Computed values

Compound, Symmetry, System, Theory, Remark, Result
tetragonal RuRbCsCl4Br2, #119, -, r2SCAN meta-GGA, "doubtful: the run may have ended in a false, metastable or unconverged electronic or spin state", N(E) within ~0.4 eV of EF 0.348 states/eV per atom; spin polarization ratio near the Fermi energy -99.47 %; maximum phonon frequency at Γ (simulation cell) 315.7 1/cm
Ga7Te10, R32, "Ge substituting for Te (site 1 of 5), 1 in 20", DFT-LDA, doubtful: it includes the strain energy of another functional's geometry, energy of substitution 1.54 eV
Ru2WTa3, -, "slab model of the (101) surface, ~9 Å thick ({310} of the parent cubic lattice), outermost Ru replaced by Pt", GGA-PBEsol, -, N(E) within ~0.2 eV of EF 0.839 states/eV per atom
rhombohedral Ni2IrSc4, #166, "(0001) facet, 7.2 Å thick", SevenNet-l3i5 (machine-learned potential), -, surface energy σ 0.65 J/m2
TaMo2ReSe8, Pmm2, -, rVV10, -, Poisson's ratio from the Hill-averaged bulk and shear moduli 0.249
tetragonal Zn3Au4Ni, #123, "(1 1 0) facet, 4.4 Å thick", r2SCAN meta-GGA, -, mean NN distance 2.621 Å; height difference between the highest and lowest nuclei in the film 2.551 Å; minimum distance between any two atoms 2.563 Å
KPtF6, R-3, "(11-20) surface, 11.2 Å film", r2SCAN meta-GGA, -, surface energy σ 0.14 J/m2
tetragonal Sn3YLa4, #140, -, r2SCAN meta-GGA, -, formation enthalpy -0.85 eV per atom